First-principles data

[r²SCAN] Co₂BiO₆(0001) surface (space group P3̄1m, #162): workfunction = 5.03 eV
[derived from DFT (r2SCAN)] Al₂CuAgSe₄ (space group I4̄2m, #121): band gap of the r2SCAN starting point for G0W0 = 1.10 eV
[r²SCAN] AlSI (space group Pca21): incompressibility = 11 GPa
[the RPA on formation and cohesion (on r2SCAN's orbitals)] NiAs-type NiTe (space group P6₃/mmc, #194): cohesive energy E_coh from ACFDT-RPA = 3.42 eV per atom, RPA energy of formation ΔEf = -0.185 eV per atom; vs measured: cohesive energy = 660 kJ/mol (heats of formation), formation enthalpy = -39 kJ/mol (298 K)
[PBEsol+DMFT at 600 K, paramagnetic] VBa₃O₅ (space group I4/mcm, #140): largest single-axis instantaneous local moment from dynamical mean-field theory = 1.56 μ_B, DMFT long-time local moment along one axis in the paramagnetic state, maximum over sites = 0.97 μ_B, paramagnetic DFT+DMFT gap = 0.27 eV
[r²SCAN] SnLi₂F₆ (space group P3̄1m, #162): incompressibility = 67 GPa
[r²SCAN] Hf₅Ge₃B (space group P6₃/mcm, #193): heat of formation = -0.80 eV per atom
[r2SCAN+rVV10] CdTe, no spin: heat of formation = -0.52 eV per atom; vs measured: CdTe (β, F-43m): formation enthalpy = -0.52 eV/atom